Compound & Symmetry & System & Theory & Remark & Result \\
\hline
Co$_{3}$SiGe & Cm, No. 8 & - & DFT (r2SCAN) & - & density 7.764 g/cm3; mean nearest-neighbor separation 2.287 angstrom; average distance d$_{avg}$ from Si to the 8 nearest atoms 2.332 angstrom; average distance d$_{avg}$ from Ge to the 8 nearest atoms 2.352 angstrom \\
LiZn$_{2}$GaSe$_{4}$ & I$\bar{4}$2m, No. 121 & aluminum replacing gallium, 1 in 4 & hybrid DFT (HSE06) & - & energy of substitution -0.8 eV \\
BaCaMg & C2/m, No. 12 & zinc replacing magnesium, 1 in 12 & r²SCAN+SOC & doubtful: the average over energy may be far from the value at the Fermi level itself, and can even change the other way & N(E) within ~0.4 eV of E$_{F}$ 1.160 states/eV per atom \\
La$_{2}$Cu$_{4}$Ge$_{3}$As & P4mm, No. 99 & - & hybrid DFT (HSE06) & - & N(E) within ~0.4 eV of E$_{F}$ 0.151 states/eV per atom \\
Co$_{2}$Pt$_{2}$Cu & Imm2, No. 44 & - & hybrid DFT (HSE06) & - & computed band gap 0.0 eV \\
Sr$_{3}$PdCu & P2$_{1}$/m, No. 11 & - & DFT (PBEsol) & without LO-TO splitting & highest-frequency Γ mode without LO–TO splitting 157 cm^-1 \\
Pd$_{5}$Se$_{2}$ & C2/c, No. 15 & - & MACE-MPA-0 (machine-learned potential) & - & bulk elastic modulus 105 GPa \\
Mg$_{2}$TaN$_{3}$ (010) surface & C2/m, No. 12 & 13.9 Å film & PET-MAD-S 1.6 (machine-learned potential) & - & surface formation energy 3.3 J m⁻² \\
Pd$_{4}$PtAg$_{3}$ & Pm, No. 6 & - & PET-OMAD-S (machine-learned potential) & - & volume per atom 15 Å³/atom \\
PbCdS$_{2}$ & P1, No. 1 & aluminum replacing cadmium (site 3 of 3), 1 in 6 & DFT (LDA) & doubtful: it includes the strain energy of another functional's geometry & energy of substitution -0.5 eV \\
SrTl$_{3}$ & - & (111)-oriented slab, about 8 Å thick, with Ba for the outermost Sr & DFT (r2SCAN) & - & E$_{vac}$ − E$_{F}$ 2.8 eV \\
Sn2SiGe3 & Pmm2 & Bi substituting for Ge (next to 2 Ge and 2 Si), 1 in 12 & DFT (r2SCAN) & doubtful & energy of substitution 0.9 eV \\
CoNi2Cu5 & Pm & neutral Ni-on-Cu antisite (next to 11 Cu and 1 Ni), 32-atom cell & DFT (r2SCAN) & - & N(E) within ~0.4 eV of E$_{F}$ 0.686 states/eV per atom; spin polarization P close to the Fermi level -49.08 %; total magnetic moment per cell 11.71 Bohr magnetons; maximum local spin moment 2.029 Bohr magnetons \\
InAl$_{3}$As$_{2}$P$_{2}$ & Pmm2, No. 25 & - & DFT (PBEsol) & - & polycrystalline shear modulus in the Voigt-Reuss-Hill approximation 38.71 GPa; aggregate Young's modulus Y (VRH) 98.98 GPa; mixing enthalpy with respect to Pmm2 InAl$_{3}$As$_{4}$ and Pmm2 InAl$_{3}$P$_{4}$ 7.566 meV per atom; VRH Poisson's ratio 0.279; empirically estimated Vickers hardness 5.845 GPa; polycrystalline P-wave velocity 5.828 km s⁻¹ \\
Sc$_{5}$Ru$_{4}$Rh (110) surface & P4/mmm, No. 123 & 9.0 Å film & DFT (PBEsol) & - & N(E) within ~0.2 eV of E$_{F}$ 0.916 states/eV per atom \\
Ba5Zn4Ga & P4/mmm & (110) surface, 8.5 Å film & DFT (r2SCAN) & - & mean nearest-neighbor separation 3.424 angstrom; slab thickness between the outermost nuclei 5.801 angstrom; shortest nearest-neighbor distance 3.320 angstrom \\